Simulation summary

A neutral arsenic monovacancy (site 2 of 7) in triclinic AlIn6As7 (space group P1, #1) (28 atoms per supercell) was studied in r2SCAN meta-GGA, where its calculated largest eigenvalue gap in the neighborhood of the Fermi level equals 0.358 eV and its calculated highest occupied to lowest unoccupied eigenvalue gap equals 0.000 eV.
orthorhombic Ni4CoGd (space group Cmmm, #65) was studied in DFT (PBEsol), where its net magnetic moment μ equals 1.60 Bohr magnetons per atom.
A substitutional arsenic impurity at the sulfur site in monoclinic ZrHf2S2Se4 (space group Cm, #8) (1 in every 6 substituted) was studied in r2SCAN+D3(BJ) (remark: doubtful), where its net spin magnetic moment per cell equals 0.250 μ_B and its maximum spin magnetic moment on a single atom equals 0.053 μ_B.
The (110) surface of WGeSi (space group I4mm) (4.6 Å film) was studied in DFT (PBE), where its calculated bandgap equals 0.00 eV.
the cubic cadmium oxide(110) surface (space group F-43m, #216) (d_slab = 10.8 Å) was studied in PBE+SOC (remark: doubtful: it includes the strain energy of another functional's geometry), where its specific surface energy equals 0.88 J/m^2. When CdO (Fm-3m) is measured, the mean surface energy is 0.5 J/m² (rough surface enthalpy from heat of dissolution of powder, heat of solution calorimetry).
tetragonal ordered Sn0.5Si0.5O2 (space group P-42_1m, #113) was studied in r2SCAN+D3(BJ)-ATM, where its calculated bandgap equals 2.80 eV.
Ge2Hf3SiN8 (space group Pm) was studied in DFT (PBE) (remark: doubtful: it includes the strain energy of another functional's geometry), where its GeSi2N4–GeHf2N4 mixing energy (P21/m endmembers as reference) equals 79.6 meV/atom.
Within PBE+D3(BJ), rhombohedral ordered InSe0.5S0.5 (space group R3m, #160) is found to have an elastic modulus C13 of 13.28 GPa, an elastic modulus C33 of 35.29 GPa and an elastic modulus C44 of 10.89 GPa.
A neutral carbon monovacancy (next to 1 Nb, 1 Ta and 4 Ti) in tetragonal NbTaTiC3 (space group I4mm, #107) (30 atoms per supercell) was studied in r2SCAN meta-GGA, where its mean radial shift ⟨Δr⟩ of the defect's first neighbours (negative if inward) equals 0.127 angstrom and its largest host-atom relaxation distance equals 0.162 angstrom.
Within PET-OMAD-S (machine-learned potential), hexagonal Re3N (space group P-6m2, #187) is found to have a ΔEf of -0.13 eV/atom.
Within rVV10, neutral antisite selenium on the tin sublattice (site 3 of 4) in triclinic ordered SnSSe0.5Te0.5 (space group P1, #1) (24 atoms per supercell) is found to have a DOS within ~0.4 eV of EF of 0.257 states/eV per atom.
Within DFT (PBEsol), CaIn (space group I4/mmm) is found to have a DOS within ~0.4 eV of EF of 0.451 states/eV per atom.
Within r2SCAN+rVV10, an ultrathin sheet of rhombohedral ScBiSTe2 (space group R3m, #160) (1 monolayer) is found to have a calculated bandgap of 1.15 eV.
Within PET-OMat-S (machine-learned potential), a substitutional germanium impurity at the tin site in tetragonal stannous fluoride (space group P4_12_12, #92) (1 in every 8 substituted) is found to have a substitution energy of 0.54 eV.
triclinic Zn2NiCuS8 (space group P-1, #2) was studied in DFT (PBEsol), where its ΔEf equals -0.34 eV/atom.
Within PET-MAD-S 1.6 (machine-learned potential), hexagonal VNb3C2N2 (space group P-6m2, #187) is found to have a mean atomic volume of 12.3 Å^3/atom.